DFT results

wurtzite-type AlN with calcium substituted on 33.3% and tantalum on 16.7% of the cation sites (stress-free, one quasi-random Al24Ca16Ta8N48 cell, single domain) was studied in r2SCAN+rVV10 (remark: this method missed its lab check; uncertain, as one strain is very soft), where its piezoelectric modulus d31 equals -10.2 pm/V and its piezoelectric modulus d15 equals -3.7 pm/V.

polar orthorhombic (Pca21) ZrO2 with Sb on 12.5% of the cation sites and compensating vacancies on 3.12% of the O sites (stress-free, one quasi-random Zr28Sb4O62 cell, single domain, axis 1 the long one and 3 along the polarization as counted from fluorite) was studied in DFT (PBEsol) (remark: not checked against measurements; uncertain, as one strain is very soft), where its piezoelectric modulus d31 equals -5.3 pm/V, its piezoelectric modulus d32 equals -3.8 pm/V, its piezoelectric modulus d15 equals -13.8 pm/V and its piezoelectric modulus d24 equals 10.7 pm/V.

Within HSE06 hybrid DFT, Pca21-phase ZrO2 doped with 6.25% Gd and 6.25% Ga (cation-site basis) and containing 3.12% compensating O vacancies (O-site basis) (stress-free, one quasi-random Zr28Gd2Ga2O62 cell, single domain, axis 1 the long one and 3 along the polarization as counted from fluorite) (remark: not checked against measurements; uncertain, as one strain is very soft) is found to have a piezoelectric modulus d31 of 78.1 pm/V, a piezoelectric modulus d32 of -52.9 pm/V, a piezoelectric modulus d15 of -4.2 pm/V and a piezoelectric modulus d24 of 14.0 pm/V.

ZrO2 in the polar orthorhombic Pca2_1 structure with Mo replacing 12.5% of the cations and 6.25% of the cation sites left empty for charge compensation (stress-free, one quasi-random Zr26Mo4O64 cell, single domain, axis 1 the long one and 3 along the polarization as counted from fluorite) was studied in r2SCAN meta-GGA (remark: not checked against measurements; uncertain, as one strain is very soft), where its piezoelectric modulus d31 equals -9.2 pm/V, its piezoelectric modulus d32 equals -3.2 pm/V, its piezoelectric modulus d15 equals -13.0 pm/V and its piezoelectric modulus d24 equals 12.7 pm/V.

Within r2SCAN meta-GGA, polar orthorhombic (Pca21) ZrO2 with La on 12.5% of the cation sites and compensating vacancies on 3.12% of the O sites (stress-free, one quasi-random Zr28La4O62 cell, single domain, axis 1 the long one and 3 along the polarization as counted from fluorite) (remark: not checked against measurements; the polar phase is strongly distorted) is found to have a piezoelectric modulus d31 of -1.1 pm/V, a piezoelectric modulus d32 of -1.6 pm/V, a piezoelectric modulus d15 of 0.8 pm/V and a piezoelectric modulus d24 of 10.8 pm/V.

Within r2SCAN meta-GGA, wurtzite GaN doped with 33.3% Sb on the cation sites (stress-free, one quasi-random Ga32Sb16N48 cell, single domain) (remark: the same calculation in r2SCAN+rVV10 missed its lab check) is found to have a piezoelectric modulus d31 of -1.1 pm/V and a piezoelectric modulus d15 of 3.5 pm/V.

Within DFT (PBEsol), polar orthorhombic (Pca21) Hf0.5Zr0.5O2 with Er on 12.5% of the cation sites and compensating vacancies on 3.12% of the O sites (stress-free, one quasi-random Hf14Zr14Er4O62 cell, single domain, axis 1 the long one and 3 along the polarization as counted from fluorite) (remark: not checked against measurements) is found to have a piezoelectric modulus d31 of 3.2 pm/V, a piezoelectric modulus d32 of -3.5 pm/V, a piezoelectric modulus d15 of 4.5 pm/V and a piezoelectric modulus d24 of 11.5 pm/V.

Within r2SCAN+rVV10, wurtzite-type AlN with lithium substituted on 16.7% and tantalum on 16.7% of the cation sites (stress-free, one quasi-random Al32Li8Ta8N48 cell, single domain) (remark: this method missed its lab check; uncertain, as one strain is very soft) is found to have a piezoelectric modulus d31 of -10.1 pm/V and a piezoelectric modulus d15 of -1.0 pm/V.

wurtzite-type Al0.67Sc0.33N with calcium substituted on 8.33% and hafnium on 8.33% of the cation sites (stress-free, one quasi-random Al24Sc16Hf4Ca4N48 cell, single domain) was studied in r2SCAN+rVV10 (remark: this method missed its lab check; uncertain, as one strain is very soft), where its piezoelectric modulus d31 equals -19.8 pm/V and its piezoelectric modulus d15 equals -2.0 pm/V.

Within DFT (PBEsol), wurtzite GaN with Ca on 33.3% of the cation sites and Nb on 16.7% of the cation sites (stress-free, one quasi-random Ga24Ca16Nb8N48 cell, single domain) (remark: the same calculation in r2SCAN+rVV10 missed its lab check; uncertain, as one strain is very soft) is found to have a piezoelectric modulus d31 of -7.9 pm/V and a piezoelectric modulus d15 of -6.4 pm/V.

wurtzite-type GaN with calcium substituted on 16.7% and silicon on 16.7% of the cation sites (stress-free, one quasi-random Ga32Ca8Si8N48 cell, single domain) was studied in r2SCAN+rVV10 (remark: this method missed its lab check), where its piezoelectric modulus d31 equals -2.1 pm/V and its piezoelectric modulus d15 equals -4.2 pm/V.

Within DFT (PBEsol), Pca21-phase ZrO2 doped with 6.25% Y and 3.12% Ge (cation-site basis) and containing 1.56% compensating O vacancies (O-site basis) (stress-free, one quasi-random Zr29Y2GeO63 cell, single domain, axis 1 the long one and 3 along the polarization as counted from fluorite) (remark: not checked against measurements) is found to have a piezoelectric modulus d31 of -1.1 pm/V, a piezoelectric modulus d32 of -3.2 pm/V, a piezoelectric modulus d15 of 0.2 pm/V and a piezoelectric modulus d24 of 13.4 pm/V.

Within r2SCAN+rVV10, polar orthorhombic (Pca21) Hf0.5Zr0.5O2 with Y on 12.5% of the cation sites, Ce on 6.25% of the cation sites and compensating vacancies on 3.12% of the O sites (stress-free, one quasi-random Hf13Zr13Y4Ce2O62 cell, single domain, axis 1 the long one and 3 along the polarization as counted from fluorite) (remark: not checked against measurements; the polar phase is strongly distorted; a more distorted form of the stress-free polar phase is lower) is found to have a piezoelectric modulus d31 of 2.1 pm/V, a piezoelectric modulus d32 of -1.2 pm/V, a piezoelectric modulus d15 of 2.4 pm/V and a piezoelectric modulus d24 of 12.2 pm/V.

Within DFT (PBEsol), polar orthorhombic ZrO2 (space group Pca2_1) with 6.25% of the cations replaced by Ba and 6.25% by W (stress-free, one quasi-random Zr28Ba2W2O64 cell, single domain, axis 1 the long one and 3 along the polarization as counted from fluorite) (remark: not checked against measurements; uncertain, as one strain is very soft) is found to have a piezoelectric modulus d31 of -10.7 pm/V, a piezoelectric modulus d32 of -0.3 pm/V, a piezoelectric modulus d15 of -6.2 pm/V and a piezoelectric modulus d24 of 17.8 pm/V.

the polar Pca2₁ phase of HfO2 with 18.8 cat.% Ti (stress-free, one quasi-random Hf26Ti6O64 cell, single domain, axis 1 the long one and 3 along the polarization as counted from fluorite) was studied in DFT-LDA (remark: not checked against measurements; uncertain, as one strain is very soft), where its piezoelectric modulus d31 equals -4.5 pm/V, its piezoelectric modulus d32 equals -2.3 pm/V, its piezoelectric modulus d15 equals -5.6 pm/V and its piezoelectric modulus d24 equals 9.8 pm/V.

polar orthorhombic ZrO2 (space group Pca2_1) with 9.38% of the cations replaced by Al and 9.38% by V (stress-free, one quasi-random Zr26Al3V3O64 cell, single domain, axis 1 the long one and 3 along the polarization as counted from fluorite) was studied in r2SCAN+rVV10 (remark: not checked against measurements; the polar phase is strongly distorted; uncertain, as one strain is very soft), where its piezoelectric modulus d31 equals -10.5 pm/V, its piezoelectric modulus d32 equals -6.0 pm/V, its piezoelectric modulus d15 equals -24.5 pm/V and its piezoelectric modulus d24 equals 19.5 pm/V.